First-principles data

monoclinic hafnium oxide, B interstitial defect (Bᵢ), total magnetization (μB): 0 for q = -1, 1 for q = -2 by HSE06 hybrid DFT (remark: one charge is never the lowest (negative U); such values missed their lab check) → ΔE_rel at q = -1, initial geometry q = -2 1.49 eV, Huang–Rhys factor S for relaxation in charge state -1 from the geometry of charge state -2 45, effective mode energy in charge state -1, one-dimensional -1/-2 configuration coordinate 29 meV, effective mode energy in charge state -2, one-dimensional -1/-2 configuration coordinate 33 meV
alpha-quartz silica, vacancy–As complex (v_O–As_Si), total magnetic moment 1 μB for q = +2 and 0 μB for q = +1, metastable configuration at q = +2 by HSE06 hybrid DFT (remark: from an extrapolated curve; such values missed their lab check) → ΔE_rel at q = +2, initial geometry q = +1 1.19 eV, Huang–Rhys factor S for relaxation in charge state +2 from the geometry of charge state +1 34
beta-silicon nitride in P6₃/m, Pd-on-Si substitution (Pd_Si), total magnetization (μB): 2 for q = -2, 1 for q = -3 by HSE06 hybrid DFT (remark: such values missed their lab check) → ΔE_rel at q = -2, initial geometry q = -3 1.59 eV, ΔE_rel at q = -3, initial geometry q = -2 0.82 eV
diamond cubic Si in Fd-3m, interstitial C next to interstitial O, net spin 1 μB at charge +1 and 0 μB at charge 0 by r2SCAN meta-GGA (remark: such values missed their lab check) → ΔE_rel at q = +1, initial geometry q = 0 0.08 eV, Huang–Rhys factor S for relaxation in charge state +1 from the geometry of charge state 0 2.2, effective mode energy in charge state +1, one-dimensional +1/0 configuration coordinate 35 meV, ΔE_rel at q = 0, initial geometry q = +1 0.08 eV, Huang–Rhys factor S for relaxation in charge state 0 from the geometry of charge state +1 2.2, effective mode energy in charge state 0, one-dimensional +1/0 configuration coordinate 36 meV
4H-silicon carbide in P6₃mc, Se-on-C substitution (Se_C), h configuration on the C sublattice, M(q = +2) = 0 μ_B, M(q = +1) = 1 μ_B by DD-r2SCAN (remark: such values missed their lab check) → ΔE_rel at q = +2, initial geometry q = +1 0.73 eV, Huang–Rhys factor S for relaxation in charge state +2 from the geometry of charge state +1 14, effective mode energy in charge state +2, one-dimensional +2/+1 configuration coordinate 50 meV, effective mode energy in charge state +1, one-dimensional +2/+1 configuration coordinate 44 meV, spectral width of the emission at T = 0 K (h⁺ capture, initial q = +1) 0.49 eV
hexagonal gallium nitride, H–vacancy complex (Hᵢ–v_N), total magnetization (μB): 1 for q = +1, 0 for q = 0 by r2SCAN meta-GGA (remark: one charge is never the lowest (negative U); such values missed their lab check) → ΔE_rel at q = +1, initial geometry q = 0 0.96 eV, Huang–Rhys factor S for relaxation in charge state +1 from the geometry of charge state 0 34, effective mode energy in charge state +1, one-dimensional +1/0 configuration coordinate 25 meV, ΔE_rel at q = 0, initial geometry q = +1 1.00 eV, Huang–Rhys factor S for relaxation in charge state 0 from the geometry of charge state +1 30, effective mode energy in charge state 0, one-dimensional +1/0 configuration coordinate 30 meV